| Compound | Space group | System | Method | Remark | Result | lab value |
|---|---|---|---|---|---|---|
| TaW (010) | Cmmm | 13.7 Å thick film | GGA-PBE | - | work function 4.79 eV | - |
| SnSi5Ge6 | P3m1 | neutral missing Ge atom (VGe) (site 2 of 6), 48-atom supercell, referenced to the pure elements | LDA | doubtful: it includes the strain energy of another functional's geometry | formation energy 1.27 eV | - |
| cubic sodium sulfide | - | neutral missing S atom (VS), supercell of 48 atoms, under sodium-rich conditions | LDA | doubtful: it includes the strain energy of another functional's geometry | formation energy 0.74 eV | - |
| magnesium germanium nitride | P3m1 | - | PET-MAD-S 1.6 (machine-learned potential) | - | shear modulus (Hill average) 83.71 GPa; Young's modulus (Hill average) 208.6 GPa; elastic constant C11 261.9 GPa; elastic constant C12 90.49 GPa; elastic constant C13 53.76 GPa; elastic constant C33 311.1 GPa | - |
| Sn2Ge2SSe3 | R3m | neutral Sn-on-S antisite, 32-atom cell, from the pure elements | GGA-PBE | - | formation energy 2.00 eV | - |
| wurtzite zinc selenide (11-20) | P63mc | 8.1 Å thick film | Stillinger-Weber (force field) | - | surface energy 0.95 J/m² | ZnSe (F-43m): surface energy 0.6 J/m² ((110) face, fracture energy, fracture experiments) |
| cobalt antimony sulfide (001) | P213 | 11.5 Å thick film | GGA-PBEsol | - | ionization energy 4.72 eV | - |
| BaPbS2 | R-3m | Sb substituting for S, 1 in 14 | GGA-PBE | - | net spin moment of the cell 0.998 μB; largest spin moment on one atom 0.510 μB | - |